Relaxed structures from a DFT study of interstitial H near the interface of pseudomorphic Ge on Si(001)

They can include metastable forms and reference structures, such as a clean host or a free molecule. Learned potentials proposed many of the starting structures, and made any amorphous part.

A periodic cell (Ge240HSi240, net moment 1 μB), relaxed in HSE06:
481
Lattice="12.174 12.174 0 -12.174 12.174 0 0 0 33.8162" pbc="T T T"
Ge -0.609 1.827 0.701
Ge 3.042 3.045 0.7
Ge -1.827 5.479 0.701
Ge 1.826 6.697 0.701
Ge -6.696 7.914 0.7
Ge 5.478 7.914 0.701
Ge -3.044 9.131 0.701
Ge 9.13 9.13 0.7
Ge 0.609 10.349 0.702
Ge -7.914 11.566 0.701
Ge 4.261 11.566 0.701
Ge -4.262 12.783 0.701
Ge 7.913 12.783 0.701
Ge -0.609 14.001 0.701
Ge 3.043 15.218 0.701
Ge -5.479 16.435 0.7
Ge 6.695 16.435 0.701
Ge -1.827 17.651 0.699
Ge 1.826 18.87 0.701
Ge 0.608 22.522 0.701
Ge -1.22 3.652 2.165
Ge 2.432 4.87 2.166
Ge 6.084 6.087 2.165
Ge -2.437 7.304 2.166
Ge 1.215 8.522 2.166
Ge -7.307 9.739 2.165
Ge 4.867 9.739 2.166
Ge -3.655 10.957 2.165
Ge 8.519 10.956 2.165
Ge -0.002 12.174 2.166
Ge 12.171 12.173 2.165
Ge -8.526 13.392 2.163
Ge 3.65 13.391 2.166
Ge -4.872 14.609 2.165
Ge 7.302 14.608 2.165
Ge -1.22 15.826 2.165
Ge 2.433 17.043 2.166
Ge 6.084 18.261 2.165
Ge -2.438 19.476 2.163
Ge 1.215 20.695 2.165
Ge 0.606 4.26 3.625
Ge 4.258 5.478 3.625
Ge -4.265 6.696 3.624
Ge -0.612 7.913 3.625
Ge 3.041 9.131 3.626
Ge -5.482 10.348 3.624
Ge 6.693 10.347 3.625
Ge -1.829 11.566 3.624
Ge 10.345 11.564 3.624
Ge -10.351 12.782 3.624
Ge 1.824 12.783 3.626
Ge -6.701 14.002 3.622
Ge 5.476 14 3.626
Ge -3.046 15.218 3.625
Ge 9.127 15.216 3.624
Ge 0.606 16.435 3.625
Ge 4.258 17.652 3.625
Ge -4.264 18.869 3.625
Ge -0.612 20.083 3.622
Ge 3.041 21.303 3.625
Ge 1.212 2.433 5.085
Ge -3.659 4.868 5.084
Ge -0.005 6.086 5.086
Ge 3.647 7.304 5.086
Ge -4.875 8.521 5.085
Ge 7.3 8.52 5.086
Ge -1.223 9.739 5.085
Ge -9.744 10.955 5.085
Ge 2.431 10.956 5.087
Ge -6.096 12.175 5.081
Ge 6.083 12.173 5.087
Ge -2.439 13.391 5.085
Ge 9.734 13.39 5.085
Ge 1.213 14.609 5.086
Ge -7.308 15.826 5.086
Ge 4.865 15.826 5.086
Ge -3.656 17.043 5.087
Ge -0.004 18.26 5.087
Ge 3.648 19.478 5.087
Ge -1.225 21.907 5.082
Ge -0.614 1.823 6.547
Ge 3.039 3.041 6.547
Ge -1.834 5.476 6.545
Ge 1.821 6.695 6.547
Ge -6.701 7.912 6.549
Ge 5.473 7.912 6.547
Ge -3.05 9.13 6.546
Ge 9.125 9.128 6.548
Ge 0.603 10.349 6.547
Ge -7.918 11.564 6.546
Ge 4.256 11.565 6.548
Ge -4.271 12.786 6.54
Ge 7.909 12.782 6.548
Ge -0.613 14.001 6.547
Ge 3.039 15.218 6.548
Ge -5.483 16.435 6.548
Ge 6.691 16.434 6.548
Ge -1.83 17.651 6.548
Ge 1.822 18.868 6.549
Ge 0.601 22.513 6.541
Ge -1.227 3.649 8.006
Ge 2.427 4.867 8.007
Ge 6.081 6.087 8.009
Ge -2.445 7.301 8.005
Ge 1.209 8.521 8.007
Ge -7.312 9.738 8.01
Ge 4.863 9.738 8.009
Ge -3.669 10.96 7.999
Ge 8.515 10.954 8.009
Ge -0.007 12.174 8.009
Ge 12.162 12.162 8
Ge -8.528 13.389 8.008
Ge 3.646 13.392 8.009
Ge -4.874 14.608 8.008
Ge 7.298 14.607 8.01
Ge -1.222 15.825 8.011
Ge 2.429 17.042 8.011
Ge 6.08 18.259 8.01
Ge -2.439 19.477 8.01
Ge 1.211 20.694 8.011
Ge 0.599 4.257 9.465
Ge 4.254 5.474 9.468
Ge -4.268 6.694 9.472
Ge -0.62 7.912 9.465
Ge 3.034 9.131 9.468
Ge -5.487 10.347 9.471
Ge 6.688 10.347 9.47
Ge -1.847 11.575 9.456
Ge 10.34 11.561 9.472
Ge -10.36 12.764 9.455
Ge 1.82 12.784 9.47
Ge -6.7 13.998 9.469
Ge 5.472 13.999 9.472
Ge -3.049 15.218 9.472
Ge 9.123 15.215 9.472
Ge 0.603 16.434 9.474
Ge 4.255 17.65 9.473
Ge -4.266 18.869 9.471
Ge -0.615 20.085 9.474
Ge 3.037 21.302 9.473
Ge 1.194 2.411 10.906
Ge -3.66 4.867 10.934
Ge -0.012 6.084 10.926
Ge 3.64 7.301 10.926
Ge -4.881 8.52 10.932
Ge 7.303 8.522 10.932
Ge -1.251 9.745 10.907
Ge -9.744 10.954 10.935
Ge 2.425 10.957 10.929
Ge -6.093 12.173 10.934
Ge 6.079 12.171 10.933
Ge -2.441 13.393 10.935
Ge 9.728 13.386 10.933
Ge 1.212 14.608 10.936
Ge -7.311 15.822 10.93
Ge 4.864 15.824 10.936
Ge -3.658 17.044 10.934
Ge -0.007 18.26 10.937
Ge 3.644 19.475 10.934
Ge -1.224 21.911 10.937
Ge -0.619 1.82 12.393
Ge -1.834 5.477 12.395
Ge 1.814 6.693 12.387
Ge -6.705 7.91 12.396
Ge 5.469 7.911 12.383
Ge -3.057 9.131 12.392
Ge 9.124 9.129 12.401
Ge 0.567 10.366 12.356
Ge -7.917 11.562 12.398
Ge 4.252 11.565 12.395
Ge -4.268 12.784 12.397
Ge 7.904 12.778 12.399
Ge -0.614 14.002 12.399
Ge -9.153 15.18 12.356
Ge 3.038 15.215 12.399
Ge -5.484 16.433 12.395
Ge 6.689 16.432 12.398
Ge -1.833 17.653 12.4
Ge 1.82 18.867 12.399
Ge 0.604 22.519 12.398
Ge 2.394 4.822 13.805
Ge 6.084 6.094 13.849
Ge 1.156 8.537 13.806
Ge 4.871 9.733 13.849
Ge -1.233 3.645 13.854
Ge -2.452 7.303 13.854
Ge -7.309 9.736 13.86
Ge -3.659 10.957 13.857
Ge 8.515 10.954 13.864
Ge -0.006 12.173 13.858
Ge 12.168 12.172 13.858
Ge -8.527 13.391 13.857
Ge 3.647 13.388 13.861
Ge -4.873 14.611 13.861
Ge 7.295 14.604 13.859
Ge -1.222 15.828 13.861
Ge 2.429 17.041 13.861
Ge 6.077 18.258 13.858
Ge -2.441 19.478 13.864
Ge 1.213 20.694 13.861
Ge 4.237 5.391 15.235
Ge 2.973 9.187 15.236
Ge 0.593 4.25 15.314
Ge -4.274 6.694 15.32
Ge -0.628 7.913 15.314
Ge -5.482 10.349 15.321
Ge 6.684 10.35 15.325
Ge -1.833 11.567 15.318
Ge 10.346 11.563 15.323
Ge -10.351 12.78 15.318
Ge 1.822 12.78 15.322
Ge -6.699 14.003 15.32
Ge 5.471 13.999 15.322
Ge -3.046 15.217 15.322
Ge 9.119 15.212 15.32
Ge 0.605 16.434 15.323
Ge 4.254 17.65 15.323
Ge -4.269 18.862 15.325
Ge -0.611 20.088 15.325
Ge 3.04 21.303 15.322
Ge 3.288 7.183 16.492
Ge 1.212 2.431 16.783
Ge -3.681 4.861 16.782
Ge -0.057 6.069 16.773
Ge -4.873 8.523 16.787
Ge 7.378 8.547 16.78
Ge -1.225 9.74 16.783
Ge -9.725 10.962 16.787
Ge 2.433 10.956 16.796
Ge -6.083 12.178 16.787
Ge 6.089 12.178 16.791
Ge -2.435 13.392 16.788
Ge 9.738 13.391 16.787
Ge 1.213 14.607 16.789
Ge -7.306 15.827 16.795
Ge 4.857 15.822 16.789
Ge -3.647 17.043 16.791
Ge 0.001 18.262 16.789
Ge 3.651 19.478 16.788
Ge -1.185 21.925 16.793
H 4.587 7.616 17.48
Si -0.61 1.826 18.193
Si 3.039 3.04 18.189
Si -1.866 5.465 18.193
Si 1.746 6.67 18.201
Si -6.697 7.914 18.193
Si -3.047 9.131 18.192
Si 0.601 10.349 18.189
Si -7.904 11.57 18.193
Si 4.267 11.566 18.194
Si -4.258 12.786 18.194
Si 7.917 12.784 18.198
Si -0.611 14 18.195
Si 3.037 15.214 18.196
Si -5.473 16.439 18.194
Si 6.679 16.43 18.195
Si -1.821 17.655 18.199
Si 1.827 18.87 18.195
Si -3.001 21.319 18.205
Si 0.633 22.53 18.198
Si 5.792 8.019 18.446
Si -1.219 3.652 19.545
Si 2.443 4.867 19.541
Si -6.088 6.088 19.547
Si -2.437 7.305 19.544
Si 1.221 8.53 19.541
Si -7.301 9.742 19.546
Si -3.651 10.959 19.546
Si -12.167 12.178 19.549
Si 0.001 12.175 19.547
Si -8.517 13.394 19.546
Si 3.655 13.39 19.55
Si -4.866 14.613 19.548
Si 7.305 14.61 19.549
Si -1.215 15.827 19.549
Si 2.436 17.044 19.548
Si 1.225 20.698 19.549
Si 4.893 9.802 19.617
Si 8.531 10.963 19.554
Si -6.031 18.227 19.616
Si -2.424 19.48 19.554
Si -3.042 3.044 20.907
Si 0.612 4.265 20.901
Si 4.262 5.481 20.909
Si -4.26 6.698 20.905
Si -0.605 7.913 20.9
Si -9.125 9.133 20.907
Si 3.045 9.13 20.91
Si -5.476 10.35 20.905
Si 6.724 10.38 20.947
Si -1.824 11.565 20.905
Si 10.356 11.572 20.909
Si -10.343 12.787 20.906
Si 1.829 12.781 20.906
Si -6.693 14.005 20.905
Si 5.482 14.001 20.91
Si -3.038 15.22 20.91
Si 0.611 16.435 20.908
Si 4.262 17.654 20.907
Si -4.22 18.862 20.947
Si -0.599 20.088 20.91
Si 1.224 2.441 22.261
Si -3.649 4.872 22.262
Si 0.006 6.09 22.26
Si 3.659 7.307 22.267
Si -4.867 8.524 22.262
Si 7.315 8.526 22.274
Si -1.212 9.739 22.26
Si -9.735 10.96 22.263
Si 2.44 10.958 22.266
Si -6.084 12.178 22.262
Si 6.105 12.2 22.294
Si -2.43 13.392 22.263
Si 9.745 13.397 22.267
Si 1.222 14.608 22.264
Si -7.298 15.829 22.266
Si 4.873 15.829 22.264
Si -3.622 17.034 22.294
Si 0.009 18.261 22.268
Si 3.657 19.481 22.265
Si -1.213 21.915 22.265
Si -0.602 1.832 23.62
Si 3.049 3.047 23.621
Si -1.822 5.481 23.618
Si 1.83 6.698 23.62
Si -6.691 7.916 23.621
Si 5.487 7.916 23.625
Si -3.039 9.132 23.618
Si 0.613 10.349 23.621
Si -7.909 11.568 23.619
Si 4.267 11.569 23.625
Si -4.257 12.784 23.619
Si 7.929 12.801 23.642
Si -0.604 14 23.621
Si 3.048 15.218 23.62
Si -5.47 16.436 23.625
Si 6.7 16.438 23.621
Si -1.802 17.648 23.641
Si 1.833 18.871 23.623
Si -3.035 21.308 23.63
Si 0.613 22.525 23.621
Si 0.005 0.004 24.977
Si -1.212 3.657 24.977
Si 2.44 4.873 24.977
Si -6.082 6.09 24.977
Si -2.43 7.307 24.976
Si 1.222 8.523 24.977
Si -7.301 9.742 24.976
Si 4.875 9.742 24.979
Si -3.648 10.958 24.975
Si 8.529 10.962 24.984
Si 0.004 12.175 24.977
Si -8.518 13.394 24.977
Si 3.656 13.394 24.979
Si -4.865 14.609 24.978
Si 7.314 14.623 24.99
Si -1.202 15.821 24.989
Si 2.441 17.044 24.979
Si -6.081 18.263 24.979
Si -2.426 19.48 24.983
Si 1.222 20.698 24.977
Si -3.035 3.054 26.342
Si 0.613 4.265 26.334
Si 4.266 5.48 26.334
Si -4.256 6.699 26.334
Si -0.605 7.915 26.333
Si -9.126 9.133 26.334
Si 3.048 9.132 26.334
Si -5.474 10.35 26.333
Si 6.701 10.351 26.335
Si -1.823 11.567 26.334
Si 10.355 11.57 26.337
Si -10.344 12.785 26.334
Si 1.83 12.784 26.336
Si -6.692 14.001 26.334
Si 5.483 14.004 26.336
Si -3.038 15.218 26.335
Si 0.62 16.433 26.343
Si 4.266 17.653 26.335
Si -4.255 18.871 26.335
Si -0.602 20.089 26.338
Si 1.221 2.437 27.69
Si -3.646 4.877 27.696
Si 0.004 6.09 27.691
Si 3.656 7.306 27.691
Si -4.866 8.524 27.69
Si 7.308 8.524 27.691
Si -1.214 9.741 27.69
Si -9.736 10.958 27.691
Si 2.438 10.958 27.691
Si -6.084 12.175 27.691
Si 6.09 12.177 27.692
Si -2.432 13.392 27.692
Si 9.744 13.396 27.692
Si 1.225 14.607 27.697
Si -7.301 15.827 27.69
Si 4.874 15.828 27.693
Si -3.648 17.044 27.691
Si 0.005 18.261 27.693
Si 3.656 19.48 27.69
Si -1.212 21.916 27.693
Si -0.605 1.829 29.049
Si 3.046 3.045 29.047
Si 1.829 6.698 29.047
Si -6.693 7.915 29.047
Si 5.482 7.915 29.047
Si -3.041 9.133 29.047
Si 9.134 9.132 29.047
Si 0.611 10.349 29.047
Si -7.91 11.566 29.047
Si 4.264 11.567 29.047
Si -4.258 12.783 29.047
Si 7.916 12.785 29.048
Si -0.606 14.001 29.048
Si -5.475 16.436 29.047
Si 6.7 16.438 29.048
Si -1.823 17.653 29.048
Si 1.83 18.871 29.049
Si 0.613 22.524 29.049
Si -1.821 5.484 29.051
Si 3.05 15.217 29.051
Si 0.002 0.002 30.404
Si -1.215 3.655 30.405
Si 2.436 4.871 30.403
Si -6.085 6.089 30.404
Si 6.089 6.088 30.403
Si -2.432 7.308 30.406
Si 1.219 8.524 30.404
Si -7.303 9.74 30.403
Si 4.872 9.74 30.404
Si -3.651 10.958 30.404
Si 8.524 10.958 30.404
Si 0.002 12.175 30.404
Si -8.52 13.392 30.403
Si 3.656 13.391 30.406
Si -4.868 14.609 30.403
Si 7.307 14.61 30.404
Si -1.216 15.827 30.404
Si 2.437 17.044 30.405
Si -2.433 19.479 30.403
Si 1.22 20.697 30.404
Si -3.042 3.045 31.762
Si 0.61 4.263 31.761
Si 4.262 5.479 31.761
Si -4.259 6.697 31.762
Si -0.607 7.916 31.763
Si -9.129 9.131 31.761
Si 3.045 9.132 31.761
Si -5.477 10.349 31.761
Si 6.697 10.349 31.761
Si -1.825 11.566 31.762
Si 10.349 11.566 31.761
Si -10.346 12.784 31.761
Si 1.828 12.783 31.762
Si -6.695 14.001 31.761
Si 5.481 14.001 31.763
Si -3.043 15.218 31.761
Si 0.61 16.435 31.762
Si 4.263 17.653 31.762
Si -4.26 18.87 31.76
Si -0.607 20.088 31.761
Si 1.217 2.436 33.112
Si -3.652 4.871 33.113
Si 0 6.088 33.114
Si 3.652 7.305 33.113
Si -4.87 8.523 33.113
Si 7.304 8.522 33.112
Si -1.217 9.741 33.114
Si -9.739 10.957 33.113
Si 2.435 10.957 33.114
Si -6.087 12.175 33.112
Si 6.088 12.174 33.114
Si -2.435 13.392 33.113
Si 9.739 13.392 33.113
Si 1.218 14.609 33.113
Si -7.305 15.827 33.112
Si 4.87 15.827 33.113
Si -3.653 17.043 33.112
Si 0 18.261 33.113
Si 3.652 19.479 33.113
Si -1.217 21.913 33.112
